First-principles data

## MgAuF5 (space group P-1, No. 2), neutral gold-on-magnesium antisite, 28-atom supercell
PBEsol results
net spin moment of the cell: 1 μB
largest spin moment on one atom: 0.483 μB